DFT results

According to r2SCAN+rVV10, monoclinic (P21/c) ZrO2 with Al on 3.12% of the cation sites and Cl on 1.56% of the anion sites (stress-free, one quasi-random Zr31AlO63Cl cell) (remark: not checked against measurements) has a short lattice constant of the pseudocubic cell of 5.141 angstrom, an intermediate-length cell edge in the pseudocubic setting of 5.215 angstrom and a largest pseudocubic lattice parameter of 5.328 angstrom.
According to r2SCAN with HSE06 band edges, substitutional vanadium on the dysprosium site in Dy2O3 [No. 206] (24d site, 6 oxygen neighbours, average distance 2.28 Å, growth conditions that minimize the formation energy, with vanadium at -0.04 eV and dysprosium at -2.58 eV relative to the pure elements) (remark: the guest's 4f shell is frozen; not checked against measurements) has a formation energy E_f of the defect with charge +2 for a Fermi level at the top of the valence band of -3.93 eV, a formation energy E_f of the defect with charge +1 for a Fermi level at the top of the valence band of -1.66 eV, a formation energy E_f of the defect with charge 0 for a Fermi level at the top of the valence band of 1.28 eV, a formation energy E_f of the defect with charge -1 for a Fermi level at the top of the valence band of 5.66 eV, a formation energy E_f of the defect with charge -2 for a Fermi level at the top of the valence band of 11.43 eV and a formation energy E_f of the defect with charge -3 for a Fermi level at the top of the valence band of 17.32 eV.
According to PBEsol on HSE06 geometries, an N dangling bond (backed by two Si) with Se in place of the N (charge +1; spin moment 1 μB; 4.2 Å into the amorphous Si3N4 from the interface; nearest its centre are Se at 0.0 Å, Si at 2.2 Å and Si at 2.3 Å) in a stack of SiO2 over Si3N4 (remark: atoms' shifts narrowly missed their lab check; one small model of the interface) has an initial-state Si 2p XPS shift produced by the defect at a single atomic site 2.2 Å from its center of 0.51 eV, an initial-state Si 2p XPS shift produced by the defect at a single atomic site 2.3 Å from its center of 0.97 eV, an initial-state N 1s XPS shift produced by the defect at a single atomic site 2.5 Å from its center of 0.94 eV, an initial-state N 1s XPS shift produced by the defect at a single atomic site 2.8 Å from its center of 0.55 eV, an initial-state N 1s XPS shift produced by the defect at a single atomic site 2.9 Å from its center of 0.82 eV and an initial-state N 1s XPS shift produced by the defect at a single atomic site 3.0 Å from its center of 0.72 eV.
According to RPBE//rev-vdW-DF2, hydrogen loss from adsorbed CHOH (CHOH* → HCO* + H*) on the Si/Ti-terminated C54-TiSi2(131) slab with bulk axes a < b < c has a transition-state energy relative to the adsorbed reactant of 0.56 eV.
According to rev-vdW-DF2, NH adsorbed on Al-terminated D023-ZrAl3(110) (remark: this method missed its lab check) has a formation energy relative to NH3(g) and H2(g) of -1.07 eV.
At the LAK on r2SCAN geometries level, an O atom (bonded to 4 Zn; 3.05 Å from the defect) at an O vacancy with two H 4.1 and 4.2 Å away (charge 0; as two H on metals; the missing O was bonded to 4 In; the metals nearest to the vacant site are In at 2.3 Å, In at 2.6 Å, In at 2.6 Å, In at 2.8 Å and Zn at 3.0 Å) in amorphous In-Zn-O with In:Zn = 1:2 (remark: such values missed their lab check; a learned potential made the glass) shows a C_Q (e²qQ/h) of ¹⁷O of 2.64 MHz.
According to RPBE, Rh solute at the (10-12)[1-210] symmetrical tilt grain boundary in hcp Ru (Γ = 1/0.69 atoms/nm²) (remark: only its sign in r2SCAN was checked against measurements) has a Δ(2γ_int) per solute atom in the Rice-Wang model, solute in the as-cleaved position (negative = embrittling) of -0.07 eV.
At the DD-PBE0 level, a-SnO2 with interstitial H (averaged over samples) (remark: a learned potential made the glass; not checked against measurements; some of its traps are shallow in r2SCAN, and may ionise in a larger cell) shows a thermodynamic (+1/-1) level measured downwards from the conduction band minimum, with the site optimized separately for each charge state of -0.32 eV.
According to r²SCAN, Mo substituting for Al at the Σ11 (113)[1-10] symmetric tilt grain boundary in L12 Al3Sc (substituting on the most open Al site, one solute atom per 1.11 nm²) (remark: not checked against measurements) has an energy of the segregated solute minus that of the solute on a substitutional site in bulk Al3Sc of -0.15 eV.
According to r2SCAN+rVV10, the band of the Ge-O stretch of OH bonded to Ge (mixed with the Ge-O stretch of O bonded to Ge and Hf; the higher in wavenumber of 2 such; one mode per cell) at the reacting site after the step Ge-O-H* + Hf(NMe2)4 → Ge-O-Hf(NMe2)3* + HNMe2 (earlier: GeCl4 binds at O-H and loses Cl as HCl, then H2O replaces the grafted group's Cl with OH, releasing HCl (three times)) on hydroxylated α-cristobalite SiO2(101) (single silanols, 4.9 OH/nm²) (simulation cell of 1.6 nm²) (remark: not checked against measurements; the product may have lower forms) has an infrared intensity I⊥ (per cell, field perpendicular to the surface plane) of 38 km/mol.
At the r2SCAN+rVV10 level, the etch step (*N)3SiF + HCl(g) → (*N)2SiClF + *NH (HCl breaking the Si-N back bond) on amorphous Si3N4 substrate covered with NH2 at 4.3 per nm² and NH at 4.3 per nm² (fourfold-coordinated Si, initially 1.61 Å from F and 1.74/1.74/1.75 Å from its N neighbors, 1.74 Å bond dissociates, 1.16 nm² simulation cell) (remark: a proton is already shared or passed in the adsorbed state; one patch of a glass that a learned potential made; one site of one small amorphous model; the saddle covers only a later part of the step; the surface is metastable, as it has a lower form) shows a ZPE correction to Ea (adsorbed state → TS) of -0.02 eV.
According to LAK on r2SCAN geometries, an O atom (bonded to 1 Ga and 3 Zn; to 1 Ga and 2 Zn without the defect; 3.88 Å from the defect) at an O vacancy holding two H (charge +2; as one H on metal and a hydroxyl; the missing O was bonded to 1 Ga and 3 Zn; nearest metals Ga at 1.7 Å, Zn at 2.3 Å, Zn at 2.8 Å, Zn at 3.0 Å and Zn at 3.4 Å) in amorphous Ga-Zn-O with Ga:Zn = 1:2 (remark: such values missed their lab check; a learned potential made the glass; the sign means little, as η is near 1) has a C_Q (e²qQ/h) of ¹⁷O of -2.37 MHz.
According to ωB97M-V//r2SCAN+rVV10, the ligand transfer F* + Si(CH3)4 → CH3* + SiF(CH3)3, which hands CH3 to a top Ga atom (originally bonded to 3 N and 3 F) on 3/4-ML F-covered GaN(0001) (ML = one F per top Ga) (cell area 1.40 nm²) (remark: not checked against measurements; other bonds change too; the polar slab has an unscreened field) has a ΔEr from isolated reactants to desorbed products of -0.77 eV and a desorption energy of the product molecule of 0.92 eV.
At the r2SCAN+rVV10 on rev-vdW-DF2 geometries level, an ordered monolayer of the amine C6H7N (R-NH2 → RNH2*, R = phenyl) on clean copper (100) surface (4.51 molecules/nm², 2 per cell) (remark: not checked against measurements) shows a work function of the unfunctionalized surface of 4.65 eV.
At the rev-vdW-DF2 level, an ordered monolayer of the amine C6H7N (R-NH2 → RNH2*, R = phenyl) on bare MgO(100) surface (remark: not checked against measurements; a small difference, which magnifies errors) shows a differential reaction energy per molecule from 3.25 to 3.79 molecules/nm² (negative = favorable) of -0.8 eV.
At the r²SCAN level, an O atom (bonded to 1 Ga and 3 Zn; 2.86 Å from the defect) at an O vacancy holding one H (charge +1; as H on metal; the missing O was bonded to 1 Ga and 2 Zn; nearest metals Zn at 1.7 Å, Zn at 1.9 Å, Ga at 2.4 Å, Zn at 2.8 Å and Zn at 2.8 Å) in amorphous Ga-Zn-O with Ga:Zn = 1:5 (remark: such values missed their lab check; a learned potential made the glass) shows a C_Q (e²qQ/h) of ¹⁷O of -3.22 MHz and a quadrupolar asymmetry of 0.86.
According to optB88-vdW on rev-vdW-DF2 geometries, an ordered monolayer of the aminosilane C22H49NSi (O-H* + R-SiMe2(NMe2) → O-SiMe2R* + HNMe2, R = octadecyl) on Si(111), with one OH on each top Si atom (2.61 molecules/nm², 1 per cell) (remark: this kind of calculation missed its lab check; such changes were mostly too negative) has a Φ_coated − Φ_uncoated (step in E_vac at zero band bending) of -0.19 eV.
At the rev-vdW-DF2 level, the decomposition of SiH2I2* to SiHI2* + H* over Ni/Si-terminated NiSi(111) in the presence of coadsorbed PF3 (2.6 nm⁻²) (A = 1.16 nm²) (remark: this method missed its lab check on clean surfaces' barriers; the barrier may be too high, as the path starts above the reactants' lowest state; the layer rearranges into a higher form than its reference, and a lower one may exist; any barrier to entering the layer is left out) shows a TS energy vs. gas-phase reactant of 0.14 eV.
At the HSE06-D3(BJ)//r2SCAN+rVV10 level, the reaction Ta(NMe2)5 → Ta(NMe2)4* + NMe2* (dissociative adsorption) on adsorbate-free Ge(100) reconstructed p(2×2) with buckled dimers (surface supercell of 1.28 nm²) (remark: r2SCAN+rVV10 missed its lab check on barriers) shows an activation energy from the adsorbed state of 0.48 eV, a saddle-point energy relative to the separated reactants of -1.04 eV, a ΔE‡_rev of 1.15 eV and an energetic span δE, max(Ej − Ei) with state j after state i of 0.48 eV.
According to GGA-PBEsol, layered hexagonal AlN co-doped with 16.7 cat% Zn and 16.7 cat% Ti, held flat (epitaxially strained to the (0001) plane of the wurtzite phase at -2% biaxial strain, single Al32Zn8Ti8N48 SQS) (remark: not checked against measurements) has a relative energy with respect to the wurtzite film of 442.9 meV per formula unit.
According to r2SCAN+rVV10//rev-vdW-DF2, the reaction HI* → H* + I* on Ir(111) precovered with 1.9 (MeCp) per nm² (A = 1.61 nm²) (remark: the same calculation in rev-vdW-DF2 missed its lab check on clean surfaces' barriers; any barrier to entering the layer is left out; the saddle is mainly another motion than the bond's breaking) has a TS energy vs. gas-phase reactant of -0.39 eV.
According to r2SCAN+rVV10, the band of the bend of OH bonded to two Hf (the 3rd highest in wavenumber of 4 such; one mode per cell) at the reacting site after the step O-H* + RuCp2 → O-Ru(C5H5)* + CpH on hydroxylated m-HfO2(-111) with 2.3 terminal and 2.3 bridging OH groups per nm² (simulation cell of 1.3 nm²) (remark: such values missed their lab check in r2SCAN+rVV10; the product may have lower forms) has a ν̃_harm of 819 cm-1 and a harmonic frequency with H replaced by D of 616 cm-1.
According to r²SCAN, Bi-doped Si3Ge (P-4m2, 0.521% of Si sites substituted, 1.9×10²⁰ cm⁻³) (chemically ordered alloy, neutral supercell dopants, site coordinated by 2 Si + 2 Ge, host r2SCAN lattice constants, mm2 site symmetry, SOC neglected) (remark: the same calculation in HSE06 missed its lab check; another form is close in energy, and other methods may prefer it) has a m*_opt (undoped host, rigid bands, same electron concentration) of 0.450 mₑ and an unscreened plasma energy Ep for an equal density of conduction electrons in the frozen band structure of the undoped crystal of 0.759 eV.
At the r2SCAN on HSE06 geometries level, substitutional yttrium on the hafnium site paired with substitutional nitrogen on the oxygen site in hafnon (HfSiO4) (charge 0, spin 1, about Cs symmetry, nucleus: Si with 3 O at 1.58 to 1.60 Å and 1 N at 1.77 Å, 1.77 Å from the atom with the most spin) shows a Voronoi atomic spin population ρ of -0.006 electrons.
At the DFT-LDA level, wurtzite GaN with Sr on 4.17% of the cation sites and Sn on 4.17% of the cation sites (stress-free, one quasi-random Ga44Sr2Sn2N48 cell, uniform polarization reversal through the layered hexagonal structure) (remark: not checked against measurements) shows an energy barrier for polarization reversal of 448.1 meV per formula unit, an energy of the switched state referenced to the as-built state, dopants staying on the same sites of 3.7 meV per formula unit and a c-axis spontaneous polarization, half the polarization change on switching of 132.1 μC/cm².
At the LDA on r2SCAN+rVV10 geometries level, a free-standing (101) film of 6 cation layers cut from tetragonal (P42/nmc) Hf0.5Zr0.5O2 (indexed on a 3.6 × 3.6 × 5.2 Å cell, Hf and Zr in alternate planes, with 2 H2O taken up on each face, doped with 2 N for O and 1 O vacancy per 45 Å² cell, dopants in the second cation layer at the face with the higher vacuum level before doping) (remark: not checked against measurements; includes a lasting rearrangement of the host) shows an E_sol (NH3 in, H2O out) of 2.610 eV per N.
According to PBEsol ΔSCF on r2SCAN+rVV10 geometries, a surface Ti atom (bonded to 5 O, and to O of the adsorbate; 1.6 Å below the adsorbate-free surface's top heavy atom) beside intact adsorbed acetylacetone (enol) on hydroxylated anatase TiO2(001), with 4.7 terminal OH per nm² (coverage 0.78 per nm²) (remark: the real surface's full reconstruction is left out; less sure, as electrons probably drifted into a level that the hole pulls down; less sure for a transition metal in a compound) has a titanium 2p3/2 core-electron binding energy shift (ΔCEBE) from the same level in the substrate of 0.05 eV.
According to HSE06 on r2SCAN geometries, BP (F-43m) at 6.25% Sn occupancy of the B site (2.7×10²¹ Sn atoms per cm³) (periodically doped with neutral impurities, r2SCAN cell parameters from before doping, excluding SOC) (remark: not checked against measurements) has an EF relative to the CB edge (undoped host, equal number of excess electrons, jellium countercharge) of 0.486 eV.
At the r²SCAN level, BAs [F-43m] (in compression along [110], other stresses relaxed) shows a B-As bond length (most elongated or least shortened bond) under a compressive strain of 0% of 2.072 angstrom, a B-As bond length (most elongated or least shortened bond) under a compressive strain of 0.8% of 2.072 angstrom, a B-As bond length (most elongated or least shortened bond) under a compressive strain of 2% of 2.071 angstrom, a B-As bond length (most elongated or least shortened bond) under a compressive strain of 4% of 2.069 angstrom, a B-As bond length (most elongated or least shortened bond) under a compressive strain of 6% of 2.066 angstrom and a B-As bond length (most elongated or least shortened bond) under a compressive strain of 8% of 2.064 angstrom.
According to ωB97M-V/SMD//B3LYP-D4, the aqueous cleavage of the Ge-Si bond of GeH2(OH)-SiH3 (a cluster model of SiGe) by HF with H3O⁺ (3 further explicit waters, etchant at 1 mol/L, its parts already together, direct path with no adduct) (remark: this method missed its lab check; ωB97M-V's barriers for Ge and SiGe are far above those from measured etch rates) has a ΔE‡_elec(gas) contribution to ΔG‡ (25 °C) of 137.9 kJ/mol, a continuum solvation contribution to the Gibbs energy of activation at 25 °C of -27.6 kJ/mol, a ΔZPVE term in ΔG‡ (25 °C) of 6.5 kJ/mol, a thermal enthalpy correction to ΔG‡ (excluding ZPE) at 25 °C of -0.4 kJ/mol and a -TΔS term in the Gibbs free energy barrier at 25 °C of 53.6 kJ/mol.
According to HISS, the nitrogen–vacancy centre in diamond (C) (overall spin moment 1 μB when the defect charge is 0, 2 μB when it is -1) (remark: may be a broken-symmetry spin state; such values missed their lab check) has a vertical photoluminescence energy for electron capture at charge 0 of 2.80 eV, a vertical optical transition energy for electron ionization at q = -1 of 3.05 eV, a vertical emission energy for radiative capture of a hole by the defect in charge state -1 of 2.97 eV and a vertical optical ionization energy, hole to the valence band, initial charge state 0 of 3.22 eV.
According to PBEsol on r2SCAN geometries, molybdenum vacancy migration in Mo3Al [No. 223] (self-diffusion, element-rich limits from the pure elements or the onset of spontaneous vacancy formation, other compounds neglected) (remark: the same calculation in r2SCAN missed its lab check; an upper bound; diffusion in real samples may be far faster) has an activation energy of diffusion with equilibrium vacancies, Mo-rich of 6.84 eV and an activation energy of diffusion with equilibrium vacancies, Al-rich of 6.52 eV.